non-crystalline Ga-Zn oxide of metal composition Ga:Zn = 1:5, H atom (neighbours Zn at 1.62 Å (which has 3 O), Zn at 1.71 Å (3 O); nearest O at 2.53 and 2.73 Å) at interstitial H (charge -1; as H on metal; nearest metals Zn at 1.6 Å, Zn at 1.7 Å, Zn at 2.5 Å, Zn at 3.0 Å and Ga at 3.0 Å) by DFT-r2SCAN (remark: such values missed their lab check, which had only other elements; a learned potential made the glass; usually not the lowest form at this charge; includes a lasting rearrangement of the glass) -> ²H quadrupolar coupling constant (C_Q) 0.060 MHz, quadrupole asymmetry parameter η 0.52
amorphous In-Ga-Zn oxide (In:Ga:Zn = 2:1:3), Ga atom (bonded to 5 O; 3.39 Å from the defect) at an O vacancy (charge +2; the missing O was bonded to 3 In and 1 Zn; nearest metals In at 2.3 Å, In at 2.3 Å, In at 2.4 Å, Zn at 2.8 Å and Zn at 3.3 Å) by LAK on r²SCAN geometries (remark: such values missed their lab check; a learned potential made the glass) -> nuclear quadrupole coupling constant C_Q of ⁷¹Ga 9.0 MHz
SrTiO3(001) (tetragonal, SrO-terminated), bare before adsorption of 0.8 HBr per nm², lateral cell area of 1.21 nm² by r²SCAN+rVV10 (remark: from a provisional projection) -> mean ICOHP per Br–Sr bond, added Br with 2 Sr neighbours -0.87 eV, ⟨ICOBI⟩(Br–Sr), added Br, CN_Sr = 2 0.15
BN (space group F-43m), S_i migration, path: the lowest for long-range travel, charge +2 by DFT-r2SCAN (remark: a change of spin could lower the barrier; a rival form or path lies close; not checked against measurements) -> volume of migration, defined as +∂Em/∂p -0.6 Å3, dE_m/dε for in-plane biaxial strain, (001) plane (ε > 0 in tension, min. over orientations) -186 meV/%, dE_m/dε for in-plane biaxial strain, (001) plane (ε > 0 in tension, max. over orientations) 143 meV/%, lowest (signed) strain coefficient of the migration energy among orientations, under uniaxial tension along [110] -105 meV/%, upper limit over orientations of the slope of hopping barrier versus tensile strain, uniaxial loading along [110] 85 meV/%
rearranged amorphous SiO2 with free OH, then modified by adding 2.8 HCl per nm², recoil ejection of H2O from the surface, outward-normal kick to the whole H2O, not covalently bound, O 0.83 Å below the topmost atom, 1.45 nm² surface cell at 0 K by RPBE on r²SCAN geometries (remark: not checked against measurements; a learned potential made the glass) -> frozen-geometry removal energy E_rem of neutral H2O 0.59 eV
reaction Si3H8* → SiH3SiH2* + SiH3* on Ru/Si-terminated CsCl-type RuSi(110) precovered with 2.1 tmm per nm², 0.97 nm² cell, tmm: trimethylenemethane by optB88-vdW//rev-vdW-DF2 (remark: not checked against measurements; an adsorbate has partly split; it may split as it lands; a bond is so stretched that an adsorbate may be little more than its pieces) -> energy of reaction with all species adsorbed separately -0.51 eV
InSb (F-43m) at a substitutional C doping level of 4.5×10²⁰ cm⁻³ (In-site dopant fraction x = 3.12%), non-SOC calculation, ordered array of charge-neutral dopants, undoped r2SCAN+rVV10 cell parameters by LAK on r²SCAN geometries (remark: not checked against measurements; its carriers are neither clearly free nor bound) -> magnetic moment per dopant atom 0.18 Bohr magnetons, local spin moment m_C 0.01 Bohr magnetons, magnetic moment on the neighbours of C 0.06 Bohr magnetons
Mo (space group Im-3m), randomly placed Pt atoms on Mo sites, 3.0 per 100 lattice sites by DFT-PBEsol -> density 10.8 g/cc, volume change relative to the perfect crystal with the same number of lattice sites (uncertainty at least 0.5 percentage points) -0.1 %